DFT results

SrPd2SnSi (space group P4/nmm) by PBEsol + spin-orbit coupling -> EPC constant λ 0.59, Σλ_ν/λ for the three lowest phonon branches (ν = 1–3) 40 %, superconducting critical temperature Tc 1.5 K, Tc^aniso 1.9 K, superconducting transition temperature from the McMillan formula 1.7 K, Allen-Dynes superconducting critical temperature 1.7 K
FeSi-type ZrSb by PBEsol + spin-orbit coupling -> EPC constant λ 0.24, Σλ_ν/λ for the three lowest phonon branches (ν = 1–3) 18 %, superconducting critical temperature Tc 0.00 K, Tc^aniso 0.00 K, renormalized Sommerfeld coefficient γ0(1 + λep) 2.6 mJ/(K² mol of formula units), total DOS at the Fermi level (both spins) 0.44 per eV per atom
tetragonal Mo5Si3 (space group I4/mcm, no. 140) by DFT-r2SCAN -> EPC constant λ 0.48, Σλ_ν/λ for the three lowest phonon branches (ν = 1–3) 8 %, superconducting critical temperature Tc 1.3 K, Tc^aniso 1.5 K, superconducting transition temperature from the McMillan formula 1.5 K, Allen-Dynes superconducting critical temperature 1.5 K
NiB (space group Cmcm, no. 63) by DFT-r2SCAN -> EPC constant λ 0.23, Σλ_ν/λ for the three lowest phonon branches (ν = 1–3) 36 %, superconducting critical temperature Tc 0.00 K, Tc^aniso 0.00 K, renormalized Sommerfeld coefficient γ0(1 + λep) 1.5 mJ/(K² mol of formula units), total DOS at the Fermi level (both spins) 0.26 per eV per atom
Zr4Sb2AsP (space group P-3m1, no. 164) by DFT-r2SCAN -> EPC constant λ 0.17, Σλ_ν/λ for the three lowest phonon branches (ν = 1–3) 17 %, superconducting critical temperature Tc 0.00 K, Tc^aniso 0.00 K, renormalized Sommerfeld coefficient γ0(1 + λep) 6.6 mJ/(K² mol of formula units), total DOS at the Fermi level (both spins) 0.30 per eV per atom
Y3PdZn3Si2 (space group P-62m, no. 189) by DFT-r2SCAN -> EPC constant λ 0.43, Σλ_ν/λ for the three lowest phonon branches (ν = 1–3) 24 %, superconducting critical temperature Tc 0.46 K, Tc^aniso 0.69 K, superconducting transition temperature from the McMillan formula 0.55 K, Allen-Dynes superconducting critical temperature 0.56 K
ScCu2 (space group I4/mmm, no. 139) by DFT-r2SCAN -> EPC constant λ 0.23, Σλ_ν/λ for the three lowest phonon branches (ν = 1–3) 50 %, superconducting critical temperature Tc 0.00 K, Tc^aniso 0.00 K, renormalized Sommerfeld coefficient γ0(1 + λep) 3.2 mJ/(K² mol of formula units), total DOS at the Fermi level (both spins) 0.37 per eV per atom
ZrHg3 (space group Pm-3m, no. 221) by PBEsol + spin-orbit coupling -> EPC constant λ 0.53, Σλ_ν/λ for the three lowest phonon branches (ν = 1–3) 29 %, superconducting critical temperature Tc 0.83 K, Tc^aniso 0.97 K, superconducting transition temperature from the McMillan formula 0.94 K, Allen-Dynes superconducting critical temperature 0.96 K; vs expt.: superconducting temperature = 3.28 K
FeNi5 (space group Cmmm, no. 65) by DFT-PBEsol -> spin-resolved e-ph coupling parameter λ (minority spin) 0.24, spin-resolved λtr for the minority channel 0.26
ZrPtAl (space group P-62c, no. 190) by PBEsol + spin-orbit coupling -> EPC constant λ 0.42, Σλ_ν/λ for the three lowest phonon branches (ν = 1–3) 21 %, superconducting critical temperature Tc 0.32 K, Tc^aniso 0.42 K, superconducting transition temperature from the McMillan formula 0.37 K, Allen-Dynes superconducting critical temperature 0.38 K
Y5Zr3Ni16As12 (space group P-62m, no. 189) by DFT-PBEsol -> EPC constant λ 0.38, Σλ_ν/λ for the three lowest phonon branches (ν = 1–3) 7 %, superconducting critical temperature Tc 0.22 K, Tc^aniso 0.29 K, superconducting transition temperature from the McMillan formula 0.25 K, Allen-Dynes superconducting critical temperature 0.25 K
Ca2Pd2In (space group C2/c, no. 15) by DFT-r2SCAN -> EPC constant λ 0.17, Σλ_ν/λ for the three lowest phonon branches (ν = 1–3) 24 %, superconducting critical temperature Tc 0.00 K, Tc^aniso 0.00 K, renormalized Sommerfeld coefficient γ0(1 + λep) 4.1 mJ/(K² mol of formula units), total DOS at the Fermi level (both spins) 0.29 per eV per atom
ZrTaN (space group P4/nmm, no. 129) by DFT-r2SCAN -> EPC constant λ 0.52, Σλ_ν/λ for the three lowest phonon branches (ν = 1–3) 27 %, superconducting critical temperature Tc 1.9 K, Tc^aniso 4.7 K, superconducting transition temperature from the McMillan formula 2.3 K, Allen-Dynes superconducting critical temperature 2.4 K
Mg2ZrN2 (space group P-3m1, no. 164) by DFT-r2SCAN -> EPC constant λ 0.34, Σλ_ν/λ for the three lowest phonon branches (ν = 1–3) 17 %, superconducting critical temperature Tc 0.13 K, Tc^aniso 0.32 K, superconducting transition temperature from the McMillan formula 0.15 K, Allen-Dynes superconducting critical temperature 0.15 K
ullmannite-type NiSbSe by DFT-r2SCAN -> EPC constant λ 0.27, Σλ_ν/λ for the three lowest phonon branches (ν = 1–3) 11 %, superconducting critical temperature Tc 0.00 K, Tc^aniso 0.00 K, renormalized Sommerfeld coefficient γ0(1 + λep) 4.9 mJ/(K² mol of formula units), total DOS at the Fermi level (both spins) 0.55 per eV per atom
LaRh2Sn2 (space group P4/nmm, no. 129) by PBEsol + spin-orbit coupling -> EPC constant λ 0.62, Σλ_ν/λ for the three lowest phonon branches (ν = 1–3) 33 %, superconducting critical temperature Tc 1.7 K, Tc^aniso 1.8 K, superconducting transition temperature from the McMillan formula 1.9 K, Allen-Dynes superconducting critical temperature 1.9 K
B2 WMo by PBEsol + spin-orbit coupling -> EPC constant λ 0.34, Σλ_ν/λ for the three lowest phonon branches (ν = 1–3) 42 %, superconducting critical temperature Tc 0.00 K, Tc^aniso 0.14 K, renormalized Sommerfeld coefficient γ0(1 + λep) 3.3 mJ/(K² mol of formula units), total DOS at the Fermi level (both spins) 0.53 per eV per atom
TiNiIrZn (space group I-4m2) by PBEsol + spin-orbit coupling -> EPC constant λ 0.22, Σλ_ν/λ for the three lowest phonon branches (ν = 1–3) 42 %, superconducting critical temperature Tc 0.00 K, Tc^aniso 0.00 K, renormalized Sommerfeld coefficient γ0(1 + λep) 4.3 mJ/(K² mol of formula units), total DOS at the Fermi level (both spins) 0.38 per eV per atom
ZrIn2 (space group I41/amd, no. 141) by DFT-r2SCAN -> EPC constant λ 0.23, Σλ_ν/λ for the three lowest phonon branches (ν = 1–3) 13 %, superconducting critical temperature Tc 0.00 K, Tc^aniso 0.00 K, renormalized Sommerfeld coefficient γ0(1 + λep) 2.6 mJ/(K² mol of formula units), total DOS at the Fermi level (both spins) 0.30 per eV per atom
Er2MgGe2 (space group P4/mbm, no. 127) by DFT-r2SCAN -> EPC constant λ 0.20, Σλ_ν/λ for the three lowest phonon branches (ν = 1–3) 9 %, superconducting Tc without 4f moments 0.00 K, Tc (anisotropic gap, no 4f moments) 0.00 K, renormalized Sommerfeld coefficient γ0(1 + λep) 3.3 mJ/(K² mol of formula units), total DOS at the Fermi level (both spins) 0.23 per eV per atom
InSb2Te4 (space group R-3m, no. 166) by DFT-r2SCAN -> EPC constant λ 1.33, Σλ_ν/λ for the three lowest phonon branches (ν = 1–3) 37 %, superconducting critical temperature Tc 6.4 K, Tc^aniso 6.5 K, superconducting transition temperature from the McMillan formula 6.2 K, Allen-Dynes superconducting critical temperature 6.7 K
antiperovskite Co3InN by DFT-PBEsol -> spin-resolved e-ph coupling parameter λ (minority spin) 0.31, spin-resolved λtr for the minority channel 0.35
TbRuSi (space group Pnma, no. 62) by DFT-r2SCAN -> EPC constant λ 0.57, Σλ_ν/λ for the three lowest phonon branches (ν = 1–3) 16 %, superconducting Tc without 4f moments 2.1 K, Tc (anisotropic gap, no 4f moments) 2.4 K, superconducting transition temperature from the McMillan equation without 4f moments 2.5 K, Allen-Dynes superconducting critical temperature in the absence of 4f moments 2.5 K
TiNbC2 (space group P4/mmm, no. 123) by DFT-r2SCAN -> EPC constant λ 0.57, Σλ_ν/λ for the three lowest phonon branches (ν = 1–3) 42 %, superconducting critical temperature Tc 4.8 K, Tc^aniso 5.5 K, superconducting transition temperature from the McMillan formula 5.6 K, Allen-Dynes superconducting critical temperature 5.7 K